DFT results

DFT (PBEsol) predicts that VIr3 (P63/mmc) has a single-crystal elastic constant C33 of 708.5 GPa, a single-crystal elastic constant C44 of 176.4 GPa, a VRH Poisson's ratio of 0.252, a speed of sound (longitudinal, polycrystalline) of 5.772 km s⁻¹, a speed of sound (shear waves, polycrystal) of 3.322 km s⁻¹ and an elastic Debye temperature θ_D of 459.9 K.
DFT (PBEsol) predicts that Sn3NiPt2La3 (P-62m) has a single-crystal elastic constant C33 of 159.1 GPa, a single-crystal elastic constant C44 of 54.01 GPa, a VRH Poisson's ratio of 0.295, a speed of sound (longitudinal, polycrystalline) of 4.049 km s⁻¹, a speed of sound (shear waves, polycrystal) of 2.184 km s⁻¹ and an elastic Debye temperature θ_D of 256.8 K.
DFT (PBEsol) gives GaIn2AgSc4 (R-3m) a single-crystal elastic constant C33 of 160.4 GPa, a single-crystal elastic constant C44 of 24.98 GPa, a VRH Poisson's ratio of 0.345, a speed of sound (longitudinal, polycrystalline) of 4.451 km s⁻¹, a speed of sound (shear waves, polycrystal) of 2.164 km s⁻¹ and an elastic Debye temperature θ_D of 265.3 K.
DFT (PBEsol) predicts that TaV2W2Si10 (I4/mmm) has a single-crystal elastic constant C33 of 480.9 GPa, a single-crystal elastic constant C44 of 213.1 GPa and a VRH Poisson's ratio of 0.171.
DFT (r2SCAN) gives PtPdNi2Si2 (P4mm) a single-crystal elastic constant C33 of 386.7 GPa, a single-crystal elastic constant C44 of 80.31 GPa, a VRH Poisson's ratio of 0.337, a speed of sound (longitudinal, polycrystalline) of 5.550 km s⁻¹, a speed of sound (shear waves, polycrystal) of 2.752 km s⁻¹ and an elastic Debye temperature θ_D of 395.3 K.
DFT (PBEsol) predicts that NiPdGe (P-62m) has a single-crystal elastic constant C33 of 211.2 GPa, a single-crystal elastic constant C44 of 89.49 GPa, a VRH Poisson's ratio of 0.376, a speed of sound (longitudinal, polycrystalline) of 5.082 km s⁻¹, a speed of sound (shear waves, polycrystal) of 2.269 km s⁻¹ and an elastic Debye temperature θ_D of 322.8 K.
DFT (PBEsol) predicts that hR24-tungsten triboride has a single-crystal elastic constant C33 of 475.2 GPa, a single-crystal elastic constant C44 of 277.8 GPa, a VRH Poisson's ratio of 0.177, a speed of sound (longitudinal, polycrystalline) of 7.978 km s⁻¹, a speed of sound (shear waves, polycrystal) of 4.997 km s⁻¹ and an elastic Debye temperature θ_D of 785.7 K.
DFT (PBEsol) predicts that AgTi2Zr3 (P4/mmm) has a single-crystal elastic constant C33 of 142.8 GPa, a single-crystal elastic constant C44 of 62.36 GPa, a VRH Poisson's ratio of 0.325, a speed of sound (longitudinal, polycrystalline) of 4.918 km s⁻¹, a speed of sound (shear waves, polycrystal) of 2.503 km s⁻¹ and an elastic Debye temperature θ_D of 310.6 K.
DFT (PBEsol) gives Ta5Nb4Ru (P4/mmm) a single-crystal elastic constant C33 of 303.2 GPa, a single-crystal elastic constant C44 of 58.69 GPa, a VRH Poisson's ratio of 0.366, a speed of sound (longitudinal, polycrystalline) of 4.671 km s⁻¹, a speed of sound (shear waves, polycrystal) of 2.150 km s⁻¹ and an elastic Debye temperature θ_D of 279.9 K.
DFT (PBEsol) predicts that Al2Ir (P-62m) has a single-crystal elastic constant C33 of 277.1 GPa, a single-crystal elastic constant C44 of 68.71 GPa, a VRH Poisson's ratio of 0.308, a speed of sound (longitudinal, polycrystalline) of 5.542 km s⁻¹, a speed of sound (shear waves, polycrystal) of 2.916 km s⁻¹ and an elastic Debye temperature θ_D of 399.1 K.
DFT (PBEsol) gives YNi2Al2 (I4/mmm) a single-crystal elastic constant C33 of 153.6 GPa, a single-crystal elastic constant C44 of 40.43 GPa, a VRH Poisson's ratio of 0.378, a speed of sound (longitudinal, polycrystalline) of 5.361 km s⁻¹, a speed of sound (shear waves, polycrystal) of 2.377 km s⁻¹ and an elastic Debye temperature θ_D of 317.0 K.
DFT (PBEsol) predicts that InAu2Y (P63/mmc) has a single-crystal elastic constant C33 of 174.4 GPa, a single-crystal elastic constant C44 of 36.67 GPa, a VRH Poisson's ratio of 0.339, a speed of sound (longitudinal, polycrystalline) of 3.693 km s⁻¹, a speed of sound (shear waves, polycrystal) of 1.822 km s⁻¹ and an elastic Debye temperature θ_D of 220.2 K.
DFT (PBEsol) gives Ru2BiO6 (P-31m) a single-crystal elastic constant C33 of 133.2 GPa, a single-crystal elastic constant C44 of 72.77 GPa, a VRH Poisson's ratio of 0.325, a speed of sound (longitudinal, polycrystalline) of 5.320 km s⁻¹, a speed of sound (shear waves, polycrystal) of 2.710 km s⁻¹ and an elastic Debye temperature θ_D of 389.9 K.
DFT (PBEsol) predicts that Pt2YMg (P4/mmm) has a single-crystal elastic constant C33 of 186.9 GPa, a single-crystal elastic constant C44 of 45.68 GPa, a VRH Poisson's ratio of 0.350, a speed of sound (longitudinal, polycrystalline) of 3.981 km s⁻¹, a speed of sound (shear waves, polycrystal) of 1.910 km s⁻¹ and an elastic Debye temperature θ_D of 243.3 K.
rVV10 predicts that Mo2Nb2O11 (R-3m) has a single-crystal elastic constant C33 of 34.64 GPa, a single-crystal elastic constant C44 of 21.38 GPa and a VRH Poisson's ratio of 0.271.
DFT (PBEsol) gives TaHf2VC4 (R-3m) a single-crystal elastic constant C33 of 526.1 GPa, a single-crystal elastic constant C44 of 228.3 GPa, a VRH Poisson's ratio of 0.207, a speed of sound (longitudinal, polycrystalline) of 6.848 km s⁻¹, a speed of sound (shear waves, polycrystal) of 4.161 km s⁻¹ and an elastic Debye temperature θ_D of 615.8 K.
DFT (PBEsol) predicts that Pt4Mo (I4/m) has a single-crystal elastic constant C33 of 433.0 GPa, a single-crystal elastic constant C44 of 162.3 GPa, a VRH Poisson's ratio of 0.313, a speed of sound (longitudinal, polycrystalline) of 4.903 km s⁻¹, a speed of sound (shear waves, polycrystal) of 2.558 km s⁻¹ and an elastic Debye temperature θ_D of 345.9 K.
DFT (PBEsol) predicts that Ir2Pd3 (R-3m) has a single-crystal elastic constant C33 of 441.3 GPa, a single-crystal elastic constant C44 of 88.47 GPa, a VRH Poisson's ratio of 0.315, a speed of sound (longitudinal, polycrystalline) of 5.033 km s⁻¹, a speed of sound (shear waves, polycrystal) of 2.616 km s⁻¹ and an elastic Debye temperature θ_D of 359.0 K.
DFT (PBEsol) predicts that Sn2Ga3AgCa3 (P-62m) has a single-crystal elastic constant C33 of 106.9 GPa, a single-crystal elastic constant C44 of 41.86 GPa, a VRH Poisson's ratio of 0.235, a speed of sound (longitudinal, polycrystalline) of 4.275 km s⁻¹, a speed of sound (shear waves, polycrystal) of 2.515 km s⁻¹ and an elastic Debye temperature θ_D of 292.4 K.
SG4 gives K2Fr4I3Cl3 (P-3m1) a single-crystal elastic constant C33 of 16.22 GPa, a single-crystal elastic constant C44 of 8.18 GPa, an excess enthalpy over a mechanical mixture of P-3m1 Fr2KI3 and P-3m1 Fr2KCl3 of 11.96 meV/atom, a VRH Poisson's ratio of 0.297, a speed of sound (longitudinal, polycrystalline) of 1.992 km s⁻¹ and a speed of sound (shear waves, polycrystal) of 1.070 km s⁻¹.
DFT (PBEsol) gives AgPd3Ca2 (R-3m) a single-crystal elastic constant C33 of 170.9 GPa, a single-crystal elastic constant C44 of 34.72 GPa and a VRH Poisson's ratio of 0.318.
DFT (PBEsol) predicts that InGaBi2 (I-42d) has a single-crystal elastic constant C33 of 53.18 GPa, a single-crystal elastic constant C44 of 21.89 GPa, a VRH Poisson's ratio of 0.310, a speed of sound (longitudinal, polycrystalline) of 2.909 km s⁻¹, a speed of sound (shear waves, polycrystal) of 1.526 km s⁻¹ and an elastic Debye temperature θ_D of 155.8 K.
DFT (PBEsol) gives Pd2IrMg6 (P-3m1) a single-crystal elastic constant C33 of 132.8 GPa, a single-crystal elastic constant C44 of 19.87 GPa, a VRH Poisson's ratio of 0.340, a speed of sound (longitudinal, polycrystalline) of 4.317 km s⁻¹, a speed of sound (shear waves, polycrystal) of 2.127 km s⁻¹ and an elastic Debye temperature θ_D of 276.7 K.
rVV10 gives PdPt3Se8 (R-3m) a single-crystal elastic constant C33 of 44.12 GPa, a single-crystal elastic constant C44 of 3.69 GPa and a VRH Poisson's ratio of 0.349.
HISS gives Al4Mo2Sc (I4/mmm) a single-crystal elastic constant C33 of 376.9 GPa, a single-crystal elastic constant C44 of 83.82 GPa, a VRH Poisson's ratio of 0.225, a speed of sound (longitudinal, polycrystalline) of 7.645 km s⁻¹, a speed of sound (shear waves, polycrystal) of 4.557 km s⁻¹ and an elastic Debye temperature θ_D of 593.0 K.
DFT (PBEsol) gives Ca2NaKBr6 (R3) a single-crystal elastic constant C33 of 28.28 GPa, a single-crystal elastic constant C44 of 10.30 GPa, a highest phonon frequency at q = 0 for the cell used in the calculation of 203.0 cm-1, a VRH Poisson's ratio of 0.338, a speed of sound (longitudinal, polycrystalline) of 3.216 km s⁻¹ and a speed of sound (shear waves, polycrystal) of 1.590 km s⁻¹.
DFT (r2SCAN) gives Cu3Sc2 (I4/mmm) a single-crystal elastic constant C33 of 143.3 GPa, a single-crystal elastic constant C44 of 51.04 GPa, a VRH Poisson's ratio of 0.326, a speed of sound (longitudinal, polycrystalline) of 5.181 km s⁻¹, a speed of sound (shear waves, polycrystal) of 2.635 km s⁻¹ and an elastic Debye temperature θ_D of 350.9 K.
DFT (r2SCAN) predicts that AuCs5P2 (R-3m) has a single-crystal elastic constant C33 of 44.37 GPa, a single-crystal elastic constant C44 of 3.59 GPa, a VRH Poisson's ratio of 0.342, a speed of sound (longitudinal, polycrystalline) of 2.344 km s⁻¹, a speed of sound (shear waves, polycrystal) of 1.149 km s⁻¹ and an elastic Debye temperature θ_D of 114.0 K.
DFT (PBEsol) predicts that BaOsFeO6 (P312) (remark: doubtful) has a single-crystal elastic constant C33 of 110.9 GPa, a single-crystal elastic constant C44 of 35.07 GPa, a VRH Poisson's ratio of 0.332, a speed of sound (longitudinal, polycrystalline) of 4.953 km s⁻¹, a speed of sound (shear waves, polycrystal) of 2.482 km s⁻¹ and an elastic Debye temperature θ_D of 344.6 K.
DFT (PBEsol) gives SrSiV2O8 (P-3) a single-crystal elastic constant C33 of 115.9 GPa, a single-crystal elastic constant C44 of 36.78 GPa, a VRH Poisson's ratio of 0.275, a speed of sound (longitudinal, polycrystalline) of 6.096 km s⁻¹, a speed of sound (shear waves, polycrystal) of 3.396 km s⁻¹ and an elastic Debye temperature θ_D of 475.7 K.
DFT (PBEsol) predicts that Al8Ti (I4/mmm) has a single-crystal elastic constant C33 of 146.7 GPa, a single-crystal elastic constant C44 of 27.23 GPa, a VRH Poisson's ratio of 0.398, a speed of sound (longitudinal, polycrystalline) of 6.287 km s⁻¹, a speed of sound (shear waves, polycrystal) of 2.590 km s⁻¹ and an elastic Debye temperature θ_D of 345.8 K.
DFT (PBEsol) gives Ir8Mo (I4/mmm) a single-crystal elastic constant C33 of 619.1 GPa, a single-crystal elastic constant C44 of 284.1 GPa, a VRH Poisson's ratio of 0.239, a speed of sound (longitudinal, polycrystalline) of 5.700 km s⁻¹, a speed of sound (shear waves, polycrystal) of 3.337 km s⁻¹ and an elastic Debye temperature θ_D of 455.6 K.